Task: estimate the DFT-PBEsol result for NiPt2Fe (P4/mmm, No. 123).
Answer: V/N 13.2 Å³/atom

Task: estimate the DFT-PBE result for TaWC2 (Imm2).
Answer: electronic DOS in a window of about ±0.2 eV centered on the Fermi energy 0.569 states/eV per atom and ⟨v_F⟩ 3.349 10⁵ m/s

Task: estimate the DFT-PBE result for ZnCo3F8 (P2/m, No. 10) (uniaxially strained by -3% along [010]).
Answer: cell length a 4.802 Å, cell length b 3.125 Å, cell length c 9.581 Å, theoretical density 4.553 g/cm³, nearest-neighbor distance averaged over all atoms 2.046 Å and shortest center-to-vertex distance in the F coordination polyhedron 2.038 Å

Task: estimate the DFT-PBE result for strontium stannate (SrSnO3) (Imma, No. 74).
Answer: theoretical density 6.123 g/cm³, nearest-neighbor distance averaged over all atoms 2.173 Å, cell length a 5.792 Å, cell length b 8.160 Å, cell length c 5.837 Å and minimum nearest-neighbour distance for Sn 2.088 Å
Experiment gives SrSnO3 (orthorhombic, Pnma) a density of 6.56 g/cm³ (powder, X-ray density).

Task: estimate the PBE+U result for RbMgVF6 (Imma).
Answer: maximum atom-resolved spin moment 1.900 μ_B

Q: What does r2SCAN0 give for ScGe2SbTe5 (P3m1, No. 156)?
A: The calculated direct gap E_g,dir is 1.247 eV.

Q: What does PBE+D3 give for Au2Cs2Br5Cl (Fmm2, No. 42)?
A: The heat of formation is -1.22 eV atom⁻¹.

Task: estimate the PBE+U result for Zn3EuCaGe6 (Cmcm, No. 63).
Answer: magnetic moment per atom 0.00 μ_B/atom